DFT results

gaseous Et2O, name: diethyl ether / ωB97X-D3(BJ) / zero-point energy 3.742 eV
(111) surface of β-PbF$_{2}$, reaction Pb(acac)* + F* → Pb vacancy + PbF(acac)(g) at a top Pb atom (originally bonded to 7 F), A = 1.35 nm² per surface cell / HSE06-D3(BJ)//r²SCAN+rVV10 (remark: not checked against measurements; the vacancy's form may be peculiar to r2SCAN+rVV10) / desorption energy of the etch product 2.73 eV
amorphous SiO2 with one OH group to six Si (modelled as Si36O75H6), one HCl molecule, at one cell's lowest site, centred 3.33 Å from the nearest atom of the undisturbed glass, closest contact H to O 2.00 Å, at rest / r²SCAN+rVV10 (remark: the glass is a bond-switching model) / Bader charge of the molecule 0.00 e / bond length in the molecule 1.300 Å / largest displacement of an atom of the glass 1.17 Å / strain energy of the glass 0.10 eV
surface reaction SiIN(C(CH$_{3}$)(NCH$_{3}$))(CH$_{3}$)(ads) → Me-amd(ads) + SiI(ads) on CoSi(100) (Co/Si termination), Me-amd: N,N'-dimethylacetamidinate / rev-vdW-DF2 (remark: close to its periodic image, so may depend on the cell's size) / N-Si distance in the transition state (breaking bond) 2.25 Å / magnitude of the transition state's imaginary frequency (rigid slab) 26 cm-1 / net Bader charge on the adsorbate in the transition state -0.41 e / zero-point correction to the forward barrier -0.03 eV
wurtzite gallium(III) nitride in P6$_{3}$mc, B–N complex ($\mathrm{B_{Ga}}$–$\mathrm{N_{i}}$), charge +2, spin 1/2, about Cs symmetry, nucleus: Ga with 4 N at 1.91 to 2.00 Å, 2.78 Å from the atom with the most spin, mean of 4 alike / PBEsol on HSE06 geometries (remark: the isotropic part lacks core polarization) / isotropic ⁶⁹Ga hyperfine coupling a 110 MHz / axial ⁶⁹Ga hyperfine coupling b (A∥ = a + 2b) 12.6 MHz
N on O's site in amorphous In-Ga-Zn oxide (In:Ga:Zn = 3:1:1), charge +1, as N bonded to an O, with O bonded to Ga at 1.95 Å, Ga at 1.96 Å, and N bonded to Zn at 1.95 Å, Zn at 2.01 Å, In at 2.27 Å / DFT (r2SCAN) (remark: a learned potential made the glass) / O-N bond length 1.552 Å / highest harmonic wavenumber of the defect's atoms, with the host held 717 cm-1 / Bader charge of that O -0.90 e / Bader charge of that N -0.86 e
Mo in Im-3m, in tension along [111], other stresses relaxed / DFT (r2SCAN) / lowest phonon frequency (over a small supercell's wavevectors without the translations, negative if imaginary, at 15% tensile strain) 2.14 THz / lowest phonon frequency (over a small supercell's wavevectors without the translations, negative if imaginary, at 20% tensile strain) 1.66 THz
a shorted capacitor of wurtzite AlN (0001) between NiSi2(110) electrodes, 8 cation planes thick, fluorite-type NiSi2 strained to fit the film, abrupt single-domain model, planes counted from the interface that the polarization points away from / r²SCAN+rVV10 (remark: not checked against measurements; an electrode reconstructed) / out-of-plane polar cation-anion offset in cation plane 7 0.60 Å / out-of-plane polar cation-anion offset in cation plane 8 0.62 Å
Y/V co-doped tetragonal ZrO$_{2}$ (P42/nmc) with 3.12% Y and 3.12% V on the cation sites, fully relaxed Zr$_{30}$YVO$_{64}$ supercell, one special quasi-random structure / hybrid DFT (HSE06) (remark: not checked against measurements) / shortest edge of the pseudocubic cell 5.082 Å / middle edge of the pseudocubic cell 5.086 Å / longest edge of the pseudocubic cell 5.203 Å
amorphous indium gallium zinc oxide with an atomic ratio of In:Ga:Zn = 1:1:2, 11 O atoms (those within 4 Å of the defect) at interstitial H (charge -1; as H on metal; nearest metals Zn at 1.7 Å, In at 1.9 Å, Zn at 2.7 Å, Ga at 2.9 Å and Zn at 3.4 Å) / DFT (r2SCAN) (remark: not checked against measurements; a learned potential made the glass; usually not the lowest form at this charge; includes a lasting rearrangement of the glass; without the cell's charged background, about 0.2 eV higher per unit of positive charge) / mean initial-state O 1s binding-energy shift (relative to the same atoms without the defect) -0.02 eV
MgGa$_{2}$ in P6$_{3}$/mmc, crystal structure from r2SCAN / LAK / product ρλ of resistivity and mean free path (constant mean free path, along a) 15.7 ×10⁻¹⁶ Ω m² / product ρλ of resistivity and mean free path (constant mean free path, along c) 22.8 ×10⁻¹⁶ Ω m² / product ρλ of resistivity and mean free path (constant mean free path, from the conductivity's mean over directions) 17.5 ×10⁻¹⁶ Ω m²
the reaction CH* → C* + H* on Si/Ti-terminated C54-TiSi2(131) (axes a < b < c) / r²SCAN+rVV10//rev-vdW-DF2 (remark: the same calculation in rev-vdW-DF2 missed its lab check) / activation barrier from the adsorbed reactant 1.72 eV
Si–N bond cleavage in Si(OH)$_{3}$-NH$_{2}$ (silicon nitride cluster model) via acid hydrolysis with aqueous H$_{3}$O⁺, explicit solvation by 2 further H2O, 1 mol dm⁻³ etchant, by an associative mechanism / ωB97M-V/SMD//B3LYP-D4 (remark: this method missed its lab check) / Gibbs energy of the reactant complex relative to the separated reactants (25 °C) -19.4 kJ/mol / Gibbs energy of the first transition state relative to the separated reactants (Si-O forms, 25 °C) -14.6 kJ/mol / Gibbs energy of the intermediate relative to the separated reactants (adduct, 25 °C) -27.2 kJ/mol / Gibbs energy of the second transition state relative to the separated reactants (Si-N breaks and 4 H transfers, 25 °C) 4.9 kJ/mol / Gibbs energy of the product complex relative to the separated reactants (25 °C) -84.8 kJ/mol
interstitial H near the interface of SiO$_{2}$ on Si$_{0.5}$Ge$_{0.5}$(001) strained to Si, depth of 5.6 Å in amorphous SiO$_{2}$ from interface 1, 1 O neighbor(s) in charge state +1, 1 Si neighbor(s) in charge state -1 / DFT (r2SCAN) (remark: one site in one model; one charge is only metastable; its depth differs with its charge; the same calculation in HSE06 missed its lab check) / transition level above valence band of Si0.5Ge0.5 (0/-1) -0.46 eV
Ti(NH$_{2}$)I$_{3}$* → Ti(NH$_{2}$)I$_{2}$* + I* on N/Ti-terminated TiN(100) / optB88-vdW//rev-vdW-DF2 (remark: this method puts whole depositions too far uphill) / reaction energy (each species adsorbed separately) 0.65 eV
InGaZnO$_{4}$ (amorphous), Zn atom (bonded to 4 O at 1.88 to 2.04 Å), defect-free quenched configuration #1 / HSE06 on r²SCAN geometries (remark: such values missed their lab check; a learned potential made the glass) / quadrupole coupling C_Q of ⁶⁷Zn -20.2 MHz
methyl-functionalized amorphous SiO$_{2}$ (model of SiOCH) with 2.8 Si-CH$_{3}$/nm² and 1.4 OH/nm², bis(ethylcyclopentadienyl)ruthenium adsorbed on a full inhibitor layer of 1,3-dimethylimidazol-2-ylidene (bound by IMe + H* → C5H9N2*; 0.7 per nm²), slab cell with a surface area of 1.45 nm² / transition-state theory on optB88-vdW//r²SCAN+rVV10 (remark: not checked against measurements; one patch of a glass that a learned potential made; the slab may have a lower form; with estimated vibrations) / Arrhenius activation energy of molecular desorption (250 °C) 1.04 eV / log10 of the rate constant of molecular desorption in s⁻¹ (150 °C) 5.8 / log10 of the rate constant of molecular desorption in s⁻¹ (250 °C) 8.2 / log10 of the rate constant of molecular desorption in s⁻¹ (350 °C) 9.8
the gas-phase dissociative ionization e⁻ + Nb(SiH3)F4 → NbF4 + SiH3⁺ + 2 e⁻ / ωB97M-V//ωB97X-D3(BJ) (remark: not checked against measurements) / thermochemical threshold energy at 0 K 9.73 eV
Ru_5 cluster adsorbed on Ru(0001), no chemical reaction with the support / r²SCAN+rVV10 (remark: this method missed its lab check) / energy of the heaped or upright form less the flat-lying form 1.53 eV
Ti-site co-substituted CaTiO$_{3}$ perovskite (1 Ga + 1 Nb, 8-f.u. cell), most stable configuration found, fully relaxed, P1 symmetry, pseudocubic a ≤ b ≤ c / DFT-PBEsol (remark: the same calculation in r2SCAN+rVV10 missed its lab check; functionals disagree on how polar it is; the cell is polar, so this may be a frozen ferroelectric's response) / soft-mode frequency along a 88 cm-1 / soft-mode frequency along b 63 cm-1 / soft-mode frequency along c 94 cm-1 / soft-mode share of the ionic permittivity along a 0.15 / soft-mode share of the ionic permittivity along b 0.71 / soft-mode share of the ionic permittivity along c 0.13
2×1-reconstructed clean Si(001), reaction Si2Cl6(g) → SiCl3* + SiCl3* (dissociative adsorption; the two halves go to the two atoms of one dimer) at whichever two nearby dimer atoms give the lowest path (bare Si and bare Si), lateral cell area of 2.36 nm² / HSE06-D3(BJ)//r²SCAN+rVV10 (remark: not checked against measurements) / reaction energy (from the separated reactants to the product) -3.28 eV
isolated slab with 3 metal-atom layers built from bulk ferroelectric Pca21 Hf$_{0.5}$Zr$_{0.5}$O$_{2}$ in the (111) orientation, polar axis along c, alternating Hf and Zr planes, 1 OH⁻ adsorbed on the positive surface and 1 H⁺ on the negative surface per 45 Å² cell / r²SCAN+rVV10 (remark: not checked against measurements) / change from the bulk in the spacing between cation layers 1 and 2 (counted from the polarization's positive face) 0.6 % / change from the bulk in the spacing between cation layers 2 and 3 (counted from the polarization's positive face) -0.6 %
PO + I⁻ channel of DEA to gaseous POI / B2GP-PLYP-D3(BJ)//ωB97X-D3(BJ) (remark: not checked against measurements) / thermochemical threshold energy at 0 K -0.63 eV
polar orthorhombic (Pca21) Hf0.5Zr0.5O2 with La on 6.25% of the cation sites and compensating vacancies on 1.56% of the O sites, (111) film at -1% biaxial strain, one quasi-random Hf15Zr15La2O63 cell, uniform polarization reversal with oxygen crossing the cation planes, through Pbcm / r²SCAN+rVV10 / mean travel of the anions relative to the cations 0.676 Å / effective charge of an anion over its travel -2.03 e
Al$_{2}$Lu in Fd$\bar{3}$m, jump of one matrix lutetium atom into an adjacent vacant lutetium site, jump vector (0.25, 0.25, 0.25) in fractional coordinates, jump length 3.34 Å / RPBE (remark: not checked against measurements) / energy barrier 0.79 eV
(Li, Al)-codoped w-ZnO with Li on 4.17% and Al on 4.17% of cation sites, fully relaxed Zn$_{44}$Li$_{2}$Al$_{2}$O$_{48}$ supercell, one special quasi-random structure / DFT (LDA) (remark: not checked against measurements) / electromechanical coupling kt² 7.8 %
wurtzite Zn$_{0.67}$Mg$_{0.33}$O in which Li replaces 8.33% of the cations and 4.17% of the O sites are left vacant for charge compensation, fully relaxed Zn$_{28}$Mg$_{16}$Li$_{4}$O$_{46}$ supercell, one special quasi-random structure / DFT (LDA) (remark: not checked against measurements) / longitudinal sound speed along c at open circuit 6.62 km/s
monoclinic zirconium oxide in P2$_{1}$/c, C–Mg complex ($\mathrm{C_{O}}$–$\mathrm{Mg_{Zr}}$), charge +2, on the O site with 3 Zr at 2.05 to 2.16 Å, atom: O with 1 C at 1.31 Å, 1 Mg at 2.22 Å and 2 Zr at 2.47 to 2.65 Å, 1.3 Å from the defect / PBEsol ΔSCF on r²SCAN geometries (remark: such values missed their lab check) / core-level O 1s binding-energy shift (relative to the same site in the perfect crystal) 2.63 eV / core-level O 1s binding-energy shift (relative to the mean over O's sites in the perfect crystal) 2.41 eV
ZnO in the NaCl (B1) structure containing 4.17% sodium and 4.17% scandium on the metal sites, fully relaxed Zn$_{44}$Na$_{2}$Sc$_{2}$O$_{48}$ supercell, one special quasi-random structure / HSE06 on r²SCAN+rVV10 geometries (remark: this method missed its lab check) / calculated band gap (counting any defect levels) 2.9 eV
amorphous indium gallium zinc oxide with an atomic ratio of In:Ga:Zn = 3:1:2, O atom (bonded to 1 In, 1 Ga and 1 Zn; 2.85 Å from the defect) at an O vacancy holding one H (charge -1; as H on metal; the missing O was bonded to 2 In and 1 Ga; nearest metals Ga at 1.8 Å, In at 2.2 Å, In at 2.4 Å, Ga at 3.4 Å and Zn at 3.5 Å) / HSE06 on r²SCAN geometries (remark: such values missed their lab check; a learned potential made the glass; it may ionize in a larger cell; metals trap two of the electrons, and in HSE06 such forms are almost never as stable as charge +1) / quadrupole coupling C_Q of ¹⁷O 5.43 MHz
F in-diffusion at Si-terminated Mo$_{3}$Si(110), fluorine at 1.5 atoms per nm², moving from its lowest energy minimum at depths up to 2.15 Å to its lowest at depths of 2.15 to 4.3 Å / RPBE + harmonic transition-state theory on rescaled rev-vdW-DF2 geometries and vibrations (remark: not checked against measurements) / log10 of the rate constant in s⁻¹ (200 °C) 6.8 / log10 of the rate constant in s⁻¹ (300 °C) 7.8 / log10 of the rate constant in s⁻¹ (400 °C) 8.5
gas-phase reaction HfCpCl3 + Si(OH)(CH3)(OSiH3)2 → Hf(OSi(CH3)(OSiH3)2)Cl3 + CpH, second reactant: a molecular model of a silanol beside a methyl; surface modeled: a low-k organosilicate / r²SCAN-D4//ωB97X-D3(BJ) (remark: not checked against measurements) / reaction enthalpy at 298 K -2.7 kJ/mol